Compound	Case	Method	Remark	Nearest-neighbour distance from Ag [angstrom]
Ag interstitial in a-Al3O3N	charge 0 e, most stable site in each amorphous cell, cell-averaged	r2SCAN meta-GGA	this method missed its lab check; a learned potential made the glass	2.26
extra Ag atom in ordinary-density amorphous SiO2 built by bond switching	charge 0 e, most stable site in each amorphous cell, cell-averaged	r2SCAN meta-GGA	this method missed its lab check; the glass is a bond-switching model	3.21
interstitial Ag in a-SiOₓ with stoichiometry parameter x = 1.5	charge 0 e, most stable site in each amorphous cell, cell-averaged	r2SCAN meta-GGA	this method missed its lab check; the glass is a bond-switching model; charge or spin leaves the guest in some cells	2.46